Computed values

We ran r²SCAN+rVV10 on a 4-atom In cluster on bare C54 TiSi2, (001) face (lowest flat-lying form) (remark: the thin slab distorts; the surface is metastable, as it has a lower form) and found that its minimum In-In interatomic distance in the cluster is 2.94 Å, its shortest adsorbate–Si(surface) distance is 2.66 Å, its net atomic charge summed over the cluster, Bader method is 0.05 e, its cluster net spin magnetic moment from Hirshfeld analysis is 0.0 μ_B and its binding energy of the cluster to the surface, relative to the free cluster in the same frozen geometry (positive if bound) is 7.15 eV.
When In6/Rh(111) (lowest flat-lying form) is calculated with DFT (PBEsol), the minimum In-In interatomic distance in the cluster is 3.00 Å, the shortest adsorbate–Rh(surface) distance is 2.62 Å, the net atomic charge summed over the cluster, Bader method is 1.92 e, the cluster net spin magnetic moment from Hirshfeld analysis is 0.0 μ_B and the binding energy of the cluster to the surface, relative to the free cluster in the same frozen geometry (positive if bound) is 13.38 eV.